First-principles data

When Y3IrGa3Sn2 (P-62m) is calculated with r²SCAN, the L* (CIELAB colour) is 78, the colour parameter a* is -2, the CIELAB b* is 1 and the CIE 1976 a,b chroma is 2.
When TiPdP (P-62m) is calculated with r²SCAN, the L* (CIELAB colour) is 77, the colour parameter a* is 0.00, the CIELAB b* is 5 and the CIE 1976 a,b chroma is 5.
When Tm2Au2In (P4/mbm) is calculated with r²SCAN, the L* (CIELAB colour) is 80, the colour parameter a* is 10, the CIELAB b* is 12 and the CIE 1976 a,b chroma is 15.
When Sc5CO5 (C2/m) is calculated with r²SCAN, the L* (CIELAB colour) is 41, the colour parameter a* is -3, the CIELAB b* is -15 and the CIE 1976 a,b chroma is 16.
When RhGaGe2 (Cmcm) is calculated with r²SCAN, the L* (CIELAB colour) is 79, the colour parameter a* is -1, the CIELAB b* is 0.00 and the CIE 1976 a,b chroma is 1.
When SnSiP3 (Pnma) is calculated with r²SCAN, the L* (CIELAB colour) is 71, the colour parameter a* is 6, the CIELAB b* is 0.00 and the CIE 1976 a,b chroma is 6.
We ran r²SCAN on Mg2NiAl3 (P63/mmc) and found that its L* (CIELAB colour) is 86, its colour parameter a* is -1, its CIELAB b* is 3 and its CIE 1976 a,b chroma is 3.
We ran r²SCAN on MoRh5 (Cmmm) and found that its L* (CIELAB colour) is 89, its colour parameter a* is 0.00, its CIELAB b* is 2 and its CIE 1976 a,b chroma is 2.
We ran r²SCAN on BaAu4Sn (C2/m) and found that its L* (CIELAB colour) is 82, its colour parameter a* is 0.00, its CIELAB b* is 8 and its CIE 1976 a,b chroma is 8.
We ran r²SCAN on Mg5Au2Sn2 (Cmce) and found that its L* (CIELAB colour) is 91, its colour parameter a* is 0.00, its CIELAB b* is 0.00 and its CIE 1976 a,b chroma is 0.00.
When TiVS2 (Pmma) is calculated with r²SCAN, the L* (CIELAB colour) is 69, the colour parameter a* is 1, the CIELAB b* is 7 and the CIE 1976 a,b chroma is 7.
We ran r²SCAN on Ca2MgNi4As3 (P-4m2) and found that its L* (CIELAB colour) is 75, its colour parameter a* is 2, its CIELAB b* is 13 and its CIE 1976 a,b chroma is 13.
When TaAl (Cmmm) is calculated with r²SCAN, the L* (CIELAB colour) is 81, the colour parameter a* is 0.00, the CIELAB b* is 8 and the CIE 1976 a,b chroma is 8.
We ran r²SCAN on Pd5Au7 (C2/m) and found that its L* (CIELAB colour) is 81, its colour parameter a* is 0.00, its CIELAB b* is 5 and its CIE 1976 a,b chroma is 5.
When Rh5ZnB2 (Immm) is calculated with r²SCAN, the L* (CIELAB colour) is 82, the colour parameter a* is 0.00, the CIELAB b* is 4 and the CIE 1976 a,b chroma is 4.
We ran r²SCAN on Zr3RhIr2Ga3 (P-62m) and found that its L* (CIELAB colour) is 77, its colour parameter a* is -4, its CIELAB b* is -1 and its CIE 1976 a,b chroma is 4.
When HfMnAl2 (Cmcm) is calculated with r²SCAN, the L* (CIELAB colour) is 78, the colour parameter a* is 1, the CIELAB b* is 1 and the CIE 1976 a,b chroma is 2.
When HfPd6Bi (P4/mmm) is calculated with r²SCAN, the L* (CIELAB colour) is 81, the colour parameter a* is -5, the CIELAB b* is 1 and the CIE 1976 a,b chroma is 5.
When Heusler Fe2TiSb is calculated with r²SCAN, the L* (CIELAB colour) is 75, the colour parameter a* is 1, the CIELAB b* is -4 and the CIE 1976 a,b chroma is 4.
When HoAsSe (Pnma) is calculated with r²SCAN, the L* (CIELAB colour) is 73, the colour parameter a* is -2, the CIELAB b* is 13 and the CIE 1976 a,b chroma is 13.
We ran r²SCAN on Sc2Cu2Zn15 (R-3m) and found that its L* (CIELAB colour) is 77, its colour parameter a* is 2, its CIELAB b* is -3 and its CIE 1976 a,b chroma is 4.
When La2ZnRhO6 (R-3) is calculated with r²SCAN, the L* (CIELAB colour) is 53, the colour parameter a* is -1, the CIELAB b* is -1 and the CIE 1976 a,b chroma is 1.
When Sr2Pd3ZnSn4 (P-4m2) is calculated with r²SCAN, the L* (CIELAB colour) is 80, the colour parameter a* is -1, the CIELAB b* is 12 and the CIE 1976 a,b chroma is 12.
When ThAm2O6 (P-3m1) is calculated with r²SCAN, the L* (CIELAB colour) is 40, the colour parameter a* is -3, the CIELAB b* is -7 and the CIE 1976 a,b chroma is 8.
When ordered MgHf0.5Zr1.5N3 (C2/m) is calculated with r²SCAN, the L* (CIELAB colour) is 37, the colour parameter a* is 16, the CIELAB b* is -21 and the CIE 1976 a,b chroma is 26.
We ran r²SCAN on YCu2In (Pmma) and found that its L* (CIELAB colour) is 78, its colour parameter a* is 3, its CIELAB b* is 1 and its CIE 1976 a,b chroma is 3.
We ran r²SCAN on MgZr4Ag (P4/mmm) and found that its L* (CIELAB colour) is 80, its colour parameter a* is 3, its CIELAB b* is -2 and its CIE 1976 a,b chroma is 4.
We ran r²SCAN on YPd3Au2 (Cmmm) and found that its L* (CIELAB colour) is 75, its colour parameter a* is 1, its CIELAB b* is 0.00 and its CIE 1976 a,b chroma is 1.
When ScIr2Al (P4/mmm) is calculated with r²SCAN, the L* (CIELAB colour) is 79, the colour parameter a* is -5, the CIELAB b* is 10 and the CIE 1976 a,b chroma is 11.
When V2Ni6Cu (P42/mnm) is calculated with r²SCAN, the L* (CIELAB colour) is 86, the colour parameter a* is -2, the CIELAB b* is -1 and the CIE 1976 a,b chroma is 3.
We ran r²SCAN on CuIn8 (I4/mmm) and found that its L* (CIELAB colour) is 96, its colour parameter a* is 0.00, its CIELAB b* is 1 and its CIE 1976 a,b chroma is 1.
When YZn5 (P6/mmm) is calculated with r²SCAN, the L* (CIELAB colour) is 79, the colour parameter a* is -1, the CIELAB b* is 0.00 and the CIE 1976 a,b chroma is 1.